Relaxed structures from a DFT study of O on Sb's site at the Ga core of the 30° Shockley partial in GaSb (F-43m)

They can include metastable forms and reference structures, such as a clean host or a free molecule. Learned potentials proposed many of the starting structures, and made any amorphous part.

The defect in the dipole's cell (Ga288OSb287), relaxed in r2SCAN:
576
Lattice="23.1983 -21.2788 1.0439 21.9976 21.2788 -0.9209 0 0 17.3492" pbc="T T T"
Sb 13.513 10.176 -0.372
Ga 31.073 11.082 -0.327
Sb 18.613 6.636 -0.191
Sb 26.14 6.623 -0.171
Ga 21.125 7.509 -0.162
Ga 28.629 7.519 -0.234
Sb 21.088 10.166 -0.176
Sb 28.591 10.17 -0.24
Ga 23.595 11.043 -0.177
Ga 16.038 11.055 -0.24
Sb 16.055 13.72 -0.208
Ga 26.089 14.588 -0.174
Sb 23.734 3.084 -0.073
Ga 18.688 3.982 -0.121
Ga 26.232 3.967 -0.094
Sb 23.589 13.702 -0.139
Ga 18.579 14.595 -0.142
Sb 26.113 17.245 -0.093
Sb 18.636 17.255 -0.054
Ga 21.16 18.147 -0.033
Sb 21.381 -0.446 0.08
Sb 29.124 -0.425 0.123
Ga 23.881 0.43 0.067
Ga 16.479 0.45 0.065
Ga 21.517 -3.099 0.203
Sb 14.031 -0.479 0.154
Ga 31.654 0.63 0.22
Ga 14.044 -3.141 0.304
Ga 29.12 -3.096 0.325
Sb 31.687 -7.526 0.452
Ga 11.612 -6.819 0.494
Sb 11.631 -4.206 0.504
Sb 9.077 -7.567 0.629
Ga 34.161 -6.483 0.622
Sb 34.118 -3.763 0.632
Ga 6.603 -3.13 0.765
Sb 6.641 -0.452 0.927
Ga 36.705 -3.002 0.953
Ga 4.2 0.477 1.04
Sb 44.559 -0.463 1.178
Ga 42.076 0.436 1.243
Sb 36.69 -0.342 1.333
Sb 4.556 3.117 1.301
Ga 7.115 3.983 1.373
Sb 7.174 6.642 1.483
Ga 37.294 4.048 1.598
Sb 37.34 6.693 1.643
Ga 9.714 7.489 1.701
Sb 12.366 3.043 1.834
Sb 34.779 3.295 1.796
Ga 32.356 7.599 1.787
Sb 32.34 10.233 1.815
Ga 12.251 11.087 1.768
O 32.544 0.312 1.895
Sb 14.814 6.634 1.872
Sb 29.883 6.677 1.929
Sb 17.308 10.176 1.942
Ga 27.342 11.042 1.943
Sb 10.367 -0.669 1.999
Ga 14.875 3.974 1.955
Sb 22.385 6.624 2.016
Ga 17.333 7.516 1.962
Ga 24.889 7.501 2.003
Sb 24.845 10.157 1.989
Ga 19.825 11.051 1.99
Sb 19.832 13.711 2.028
Sb 27.329 13.694 1.977
Ga 22.343 14.593 2.041
Sb 19.96 3.093 2.073
Sb 27.517 3.091 2.057
Ga 22.466 3.968 2.081
Ga 30.003 4.037 2.087
Sb 22.389 17.251 2.129
Ga 24.897 18.148 2.104
Sb 25.192 -0.447 2.225
Ga 20.131 0.444 2.249
Ga 27.7 0.425 2.195
Ga 22.746 -17.274 2.34
Sb 17.637 -0.444 2.294
Ga 12.741 0.437 2.266
Sb 20.243 -18.176 2.37
Sb 22.818 -14.619 2.427
Ga 25.329 -13.738 2.441
Ga 22.84 -6.638 2.448
Sb 22.791 -3.982 2.379
Ga 17.768 -3.098 2.4
Ga 25.298 -3.102 2.394
Ga 17.835 -13.709 2.484
Sb 17.851 -11.057 2.516
Sb 25.356 -11.081 2.478
Ga 20.35 -10.175 2.472
Ga 27.87 -10.211 2.53
Sb 27.863 -7.558 2.51
Sb 20.336 -7.52 2.458
Ga 15.321 -6.652 2.534
Sb 30.346 -4.079 2.523
Sb 15.283 -3.998 2.482
Ga 34.348 0.767 2.506
Ga 30.385 -6.718 2.6
Ga 10.337 -3.257 2.61
Sb 32.938 -11.113 2.701
Ga 12.852 -10.205 2.653
Sb 12.839 -7.564 2.688
Sb 35.462 -7.514 2.77
Ga 7.824 -6.708 2.819
Ga 32.778 -2.979 2.843
Sb 7.839 -4.065 2.88
Ga 37.988 -6.644 2.989
Ga 8.104 0.453 2.988
Sb 38.031 -3.98 3.07
Ga 40.575 -3.124 3.16
Sb 3.03 -0.461 3.213
Ga 0.55 0.448 3.277
Sb 40.754 -0.457 3.358
Ga 38.252 0.409 3.412
Ga 31.825 -0.705 3.468
Sb 8.43 3.065 3.529
Sb 38.507 3.084 3.711
Ga 36.103 7.564 3.83
Ga 11.001 3.878 3.927
Ga 33.486 4.201 3.941
Sb 10.995 6.567 3.904
Sb 33.582 6.802 3.961
Ga 13.516 7.496 4.016
Sb 13.513 10.174 3.969
Ga 31.093 11.067 4.015
Sb 31.222 2.861 4.084
Sb 18.605 6.63 4.147
Ga 28.644 7.534 4.112
Sb 28.596 10.183 4.106
Ga 16.033 11.063 4.098
Sb 16.045 13.732 4.127
Sb 29.143 -0.469 4.247
Sb 16.163 3.091 4.169
Ga 18.68 3.973 4.221
Ga 26.242 3.954 4.212
Sb 26.156 6.617 4.164
Ga 21.118 7.506 4.176
Sb 21.087 10.165 4.16
Ga 23.595 11.046 4.162
Sb 23.598 13.706 4.198
Ga 18.569 14.6 4.197
Ga 26.102 14.595 4.165
Sb 26.149 17.255 4.242
Sb 23.742 3.086 4.256
Sb 18.617 17.261 4.288
Ga 21.136 18.15 4.308
Sb 21.433 -0.446 4.406
Ga 16.314 0.447 4.433
Ga 23.93 0.434 4.381
Sb 23.981 -18.168 4.503
Ga 26.505 -17.27 4.521
Ga 21.528 -3.1 4.537
Sb 13.807 -0.472 4.547
Ga 18.995 -17.279 4.551
Sb 19.066 -14.62 4.635
Sb 26.583 -14.615 4.614
Ga 21.567 -13.73 4.602
Sb 21.592 -11.071 4.639
Ga 24.099 -10.189 4.643
Sb 24.091 -7.532 4.627
Ga 19.084 -6.64 4.629
Sb 19.033 -3.986 4.566
Sb 26.549 -4.004 4.589
Ga 14.017 -3.121 4.646
Ga 29.05 -3.117 4.617
Ga 29.109 -13.74 4.686
Sb 29.147 -11.081 4.713
Ga 16.604 -10.176 4.695
Sb 16.589 -7.526 4.688
Ga 26.604 -6.659 4.663
Sb 14.119 -11.079 4.786
Ga 31.675 -10.211 4.849
Sb 31.689 -7.546 4.804
Ga 11.549 -6.642 4.843
Ga 34.22 -6.652 4.932
Sb 11.525 -3.971 4.858
Sb 34.254 -3.997 4.888
Sb 9.072 -7.564 4.972
Ga 6.662 -3.142 5.097
Ga 34.639 0.632 5.07
Sb 6.905 -0.476 5.206
Ga 36.784 -3.092 5.252
Ga 4.401 0.449 5.331
Sb 44.447 -0.457 5.529
Sb 37.003 -0.439 5.592
Ga 41.948 0.442 5.589
Sb 4.584 3.105 5.628
Ga 7.13 3.973 5.693
Sb 7.185 6.635 5.809
Ga 37.276 4.033 5.882
Sb 34.799 3.158 5.973
Sb 37.338 6.677 5.975
Ga 9.721 7.484 6.036
Ga 12.258 11.068 6.126
Sb 12.327 3.025 6.194
Ga 30.026 3.95 6.172
Sb 14.801 6.617 6.219
Ga 32.355 7.584 6.168
Sb 32.34 10.221 6.178
Sb 32.574 -0.524 6.281
Ga 14.856 3.951 6.303
Sb 22.387 6.623 6.35
Sb 29.899 6.617 6.251
Ga 17.324 7.506 6.3
Ga 24.892 7.494 6.329
Sb 17.304 10.169 6.275
Sb 24.844 10.152 6.326
Ga 19.822 11.046 6.326
Ga 27.339 11.038 6.287
Sb 27.322 13.689 6.325
Ga 27.797 0.416 6.446
Sb 19.968 3.092 6.407
Sb 27.529 3.076 6.37
Ga 22.472 3.967 6.411
Sb 19.833 13.707 6.359
Ga 22.345 14.593 6.372
Ga 24.903 18.156 6.427
Sb 25.249 -0.45 6.53
Ga 20.156 0.442 6.546
Sb 22.395 17.253 6.453
Sb 17.668 -0.449 6.567
Sb 20.217 -18.174 6.709
Ga 22.729 -17.274 6.679
Sb 22.783 -3.983 6.723
Ga 17.769 -3.103 6.724
Ga 25.288 -3.106 6.729
Sb 22.811 -14.617 6.765
Ga 17.831 -13.718 6.816
Ga 25.323 -13.727 6.78
Sb 25.361 -11.07 6.815
Ga 20.345 -10.179 6.813
Sb 20.331 -7.522 6.802
Sb 27.885 -7.534 6.845
Ga 22.835 -6.641 6.789
Sb 15.286 -4.006 6.802
Sb 30.404 -3.985 6.82
Ga 12.583 0.423 6.769
Sb 17.846 -11.063 6.855
Ga 27.88 -10.193 6.869
Ga 15.325 -6.66 6.859
Ga 30.403 -6.641 6.937
Sb 32.942 -11.121 7.043
Ga 12.85 -10.217 6.954
Sb 12.841 -7.576 6.953
Ga 32.944 -3.054 6.96
Sb 35.474 -7.542 7.141
Ga 10.307 -3.253 7.138
Ga 7.816 -6.718 7.165
Ga 37.991 -6.649 7.343
Sb 7.815 -4.078 7.256
Sb 38.03 -3.981 7.445
Ga 40.566 -3.115 7.512
Sb 3.074 -0.451 7.467
Ga 0.588 0.452 7.54
Ga 7.936 0.478 7.494
Sb 10.294 -0.661 7.751
Sb 40.676 -0.445 7.755
Ga 38.161 0.48 7.863
Sb 8.391 3.088 7.887
Sb 38.461 3.134 8.053
Ga 33.635 3.959 8.243
Sb 10.985 6.573 8.248
Ga 36.096 7.558 8.165
Ga 10.979 3.89 8.279
Sb 33.623 6.633 8.277
Sb 13.517 10.166 8.321
Sb 31.168 3.083 8.427
Ga 13.512 7.491 8.363
Ga 28.646 7.484 8.427
Sb 28.597 10.144 8.435
Ga 16.039 11.052 8.436
Ga 31.075 11.071 8.352
Ga 31.413 0.43 8.511
Sb 16.183 3.089 8.507
Ga 26.248 3.939 8.538
Sb 18.612 6.637 8.484
Sb 26.152 6.601 8.494
Ga 21.125 7.508 8.513
Sb 21.084 10.166 8.499
Ga 23.592 11.042 8.499
Sb 16.06 13.718 8.466
Sb 23.584 13.703 8.537
Ga 18.581 14.596 8.531
Ga 26.083 14.591 8.504
Sb 23.745 3.075 8.587
Ga 18.69 3.982 8.554
Sb 26.108 17.248 8.584
Sb 18.64 17.257 8.616
Ga 21.16 18.153 8.639
Sb 28.933 -0.48 8.699
Sb 21.416 -0.448 8.735
Ga 23.933 0.422 8.691
Ga 16.483 0.451 8.744
Sb 23.99 -18.166 8.827
Ga 26.514 -17.27 8.844
Sb 14.034 -0.479 8.832
Ga 18.975 -17.277 8.892
Sb 26.59 -14.613 8.941
Ga 21.563 -13.73 8.941
Sb 19.017 -3.984 8.906
Sb 26.57 -3.997 8.914
Ga 21.515 -3.102 8.876
Ga 29.092 -3.129 8.946
Sb 19.06 -14.618 8.974
Ga 29.118 -13.744 9.015
Sb 21.595 -11.071 8.976
Sb 29.153 -11.078 9.048
Ga 16.589 -10.187 9.033
Ga 24.102 -10.187 8.98
Sb 16.571 -7.532 9.028
Sb 24.097 -7.53 8.963
Ga 26.609 -6.653 8.994
Ga 19.067 -6.64 8.968
Ga 14.044 -3.142 8.98
Sb 14.092 -11.068 9.123
Sb 31.691 -7.523 9.134
Ga 31.679 -10.197 9.18
Ga 11.61 -6.822 9.17
Sb 11.631 -4.208 9.18
Sb 34.235 -3.914 9.203
Sb 9.077 -7.575 9.308
Ga 34.209 -6.592 9.264
Ga 6.598 -3.127 9.44
Ga 36.771 -3.046 9.623
Sb 6.635 -0.45 9.6
Ga 4.192 0.479 9.709
Sb 44.55 -0.456 9.833
Ga 42.063 0.444 9.882
Sb 4.553 3.119 9.975
Ga 7.114 3.985 10.048
Sb 36.906 -0.394 10.062
Sb 7.174 6.645 10.159
Ga 37.295 4.052 10.275
Sb 37.345 6.692 10.318
Ga 9.713 7.493 10.378
Ga 32.368 7.551 10.445
Sb 12.368 3.042 10.511
Sb 34.817 3.204 10.474
Sb 32.343 10.196 10.484
Ga 12.252 11.091 10.461
Ga 29.978 3.949 10.645
Ga 14.876 3.976 10.636
Sb 14.814 6.636 10.559
Sb 29.898 6.614 10.593
Ga 17.334 7.517 10.639
Sb 17.307 10.178 10.621
Ga 27.345 11.031 10.61
Sb 27.328 13.686 10.649
Sb 10.365 -0.669 10.677
Sb 19.97 3.088 10.744
Sb 27.488 3.074 10.732
Ga 22.478 3.958 10.749
Sb 22.39 6.616 10.686
Ga 24.896 7.485 10.667
Sb 24.848 10.146 10.659
Ga 19.824 11.054 10.666
Sb 19.827 13.714 10.706
Ga 22.339 14.596 10.717
Sb 32.515 -0.44 10.838
Sb 22.383 17.256 10.806
Ga 24.89 18.154 10.78
Sb 25.169 -0.462 10.899
Ga 12.741 0.436 10.942
Ga 20.165 0.439 10.916
Ga 27.66 0.422 10.856
Sb 20.232 -18.17 11.035
Ga 22.739 -17.271 11.008
Sb 17.66 -0.445 10.965
Sb 22.82 -14.615 11.098
Ga 25.333 -13.73 11.114
Ga 20.348 -10.177 11.147
Sb 20.333 -7.522 11.133
Ga 22.836 -6.642 11.122
Sb 22.788 -3.987 11.054
Ga 17.77 -3.1 11.075
Ga 25.297 -3.115 11.063
Ga 17.838 -13.71 11.16
Sb 17.85 -11.059 11.19
Sb 25.364 -11.071 11.151
Ga 27.881 -10.192 11.203
Sb 27.88 -7.533 11.181
Ga 15.319 -6.658 11.208
Sb 15.284 -4.003 11.157
Sb 30.362 -3.991 11.179
Ga 12.849 -10.22 11.325
Ga 30.398 -6.649 11.274
Ga 10.335 -3.258 11.285
Ga 32.866 -3.049 11.279
Sb 32.939 -11.108 11.38
Sb 12.838 -7.576 11.362
Ga 34.801 0.701 11.359
Sb 35.469 -7.509 11.47
Ga 7.82 -6.706 11.491
Sb 7.836 -4.064 11.554
Ga 38.001 -6.658 11.672
Ga 8.099 0.454 11.662
Sb 38.054 -3.998 11.765
Ga 40.597 -3.131 11.844
Sb 3.02 -0.456 11.883
Ga 0.538 0.453 11.945
Sb 40.871 -0.475 12.057
Ga 38.409 0.4 12.145
Sb 8.429 3.067 12.203
Sb 38.524 3.089 12.39
Ga 36.111 7.563 12.508
Ga 11.001 3.879 12.6
Ga 33.632 4.175 12.637
Sb 10.995 6.568 12.578
Sb 33.591 6.784 12.637
Ga 13.513 7.508 12.701
Sb 13.507 10.192 12.664
Ga 31.093 11.061 12.674
Sb 16.169 3.088 12.842
Sb 31.22 3.095 12.829
Sb 18.608 6.628 12.82
Sb 26.156 6.613 12.84
Ga 21.122 7.503 12.847
Ga 28.649 7.508 12.768
Sb 21.088 10.162 12.833
Sb 28.602 10.164 12.769
Ga 23.597 11.043 12.83
Ga 16.033 11.063 12.779
Sb 16.042 13.731 12.819
Ga 26.101 14.595 12.834
Sb 23.742 3.08 12.937
Ga 18.687 3.97 12.893
Ga 26.237 3.953 12.904
Sb 23.598 13.704 12.868
Ga 18.567 14.597 12.881
Sb 26.147 17.256 12.914
Sb 18.613 17.257 12.982
Ga 21.134 18.149 12.992
Sb 28.86 -0.46 13.092
Sb 21.449 -0.447 13.092
Ga 16.325 0.443 13.101
Ga 23.952 0.43 13.084
Ga 31.329 0.422 13.079
Sb 23.976 -18.163 13.174
Ga 19.004 -17.272 13.229
Ga 26.502 -17.265 13.193
Sb 19.037 -3.986 13.241
Ga 21.534 -3.101 13.215
Sb 13.814 -0.474 13.218
Sb 19.077 -14.613 13.31
Sb 26.585 -14.608 13.288
Ga 21.575 -13.724 13.277
Sb 21.598 -11.066 13.313
Ga 24.105 -10.183 13.316
Sb 24.095 -7.526 13.301
Ga 26.607 -6.651 13.335
Ga 19.084 -6.64 13.304
Sb 26.563 -3.995 13.262
Ga 14.017 -3.123 13.319
Ga 29.074 -3.108 13.314
Ga 29.112 -13.729 13.359
Sb 29.153 -11.065 13.388
Ga 16.606 -10.177 13.37
Sb 16.589 -7.527 13.363
Sb 14.12 -11.081 13.461
Ga 31.679 -10.183 13.519
Sb 31.697 -7.506 13.471
Ga 11.548 -6.645 13.514
Sb 11.526 -3.974 13.53
Sb 34.225 -3.86 13.533
Sb 9.071 -7.568 13.638
Ga 34.209 -6.549 13.596
Ga 6.659 -3.139 13.77
Ga 36.801 -3.079 13.935
Sb 6.898 -0.473 13.879
Ga 34.894 0.692 13.877
Ga 4.392 0.453 14.004
Sb 44.479 -0.459 14.222
Sb 37.192 -0.462 14.335
Ga 41.995 0.446 14.305
Sb 4.582 3.109 14.3
Ga 7.129 3.977 14.366
Sb 7.186 6.641 14.482
Ga 37.337 4.066 14.578
Sb 34.869 3.214 14.735
Sb 37.363 6.705 14.656
Ga 9.722 7.491 14.705
Ga 32.352 7.601 14.831
Sb 32.338 10.234 14.842
Ga 12.239 11.131 14.804
Sb 12.328 3.024 14.865
Sb 14.804 6.615 14.891
Sb 29.888 6.649 14.942
Ga 27.341 11.036 14.948
Ga 14.858 3.948 14.974
Ga 29.957 3.991 14.976
Sb 22.388 6.622 15.023
Ga 17.327 7.504 14.974
Ga 24.89 7.498 15.005
Sb 17.307 10.167 14.952
Sb 24.844 10.154 14.996
Ga 19.826 11.043 15
Sb 19.836 13.704 15.037
Sb 27.323 13.687 14.991
Ga 22.347 14.59 15.047
Sb 19.968 3.092 15.082
Sb 27.487 3.08 15.092
Ga 22.472 3.967 15.093
Sb 22.399 17.25 15.131
Ga 24.906 18.154 15.102
Sb 17.668 -0.452 15.24
Ga 20.154 0.442 15.222
Sb 25.206 -0.447 15.297
Sb 32.796 -0.323 15.259
Ga 27.725 0.428 15.302
Sb 20.227 -18.167 15.389
Ga 22.736 -17.268 15.357
Sb 22.818 -14.611 15.441
Sb 22.794 -3.98 15.401
Ga 17.771 -3.104 15.397
Ga 25.302 -3.104 15.417
Ga 12.583 0.422 15.438
Ga 17.853 -13.7 15.493
Ga 25.329 -13.719 15.456
Sb 25.368 -11.06 15.49
Sb 17.857 -11.049 15.531
Ga 20.355 -10.17 15.487
Ga 27.886 -10.179 15.545
Sb 20.337 -7.515 15.477
Sb 27.892 -7.517 15.519
Ga 15.326 -6.658 15.532
Ga 22.841 -6.636 15.465
Sb 15.286 -4.005 15.475
Sb 30.394 -3.952 15.521
Ga 12.851 -10.213 15.626
Sb 12.842 -7.572 15.625
Ga 30.41 -6.619 15.609
Ga 32.898 -2.973 15.642
Sb 32.941 -11.109 15.709
Sb 35.435 -7.453 15.832
Ga 7.817 -6.718 15.832
Ga 10.307 -3.253 15.809
Sb 7.815 -4.079 15.925
Ga 37.978 -6.638 16.029
Sb 37.996 -3.976 16.146
Sb 3.083 -0.453 16.15
Ga 40.546 -3.116 16.203
Ga 0.602 0.452 16.235
Ga 7.934 0.478 16.166
Sb 10.294 -0.661 16.42
Sb 40.72 -0.451 16.47
Ga 38.214 0.465 16.622
Sb 8.39 3.088 16.559
Sb 38.491 3.128 16.745
Ga 36.116 7.591 16.841
Ga 10.979 3.89 16.949
Ga 33.638 4.089 16.934
Sb 10.984 6.574 16.918
Sb 33.626 6.73 16.957
Ga 13.51 7.497 17.027
Sb 16.182 3.087 17.178
Sb 31.182 3.216 17.191
Sb 23.994 -18.165 17.506
Ga 26.517 -17.269 17.52
Ga 18.996 -17.272 17.579
Sb 26.591 -14.613 17.617
Ga 21.571 -13.724 17.618
Sb 24.109 -7.517 17.639
Ga 19.072 -6.635 17.643
Sb 19.019 -3.98 17.58
Sb 26.594 -3.971 17.602
Sb 19.069 -14.612 17.653
Ga 29.12 -13.742 17.689
Sb 21.602 -11.064 17.651
Sb 29.153 -11.077 17.723
Ga 16.6 -10.171 17.708
Ga 24.109 -10.177 17.655
Sb 16.576 -7.52 17.703
Ga 26.623 -6.633 17.673
Sb 14.102 -11.042 17.799
Ga 31.681 -10.2 17.85
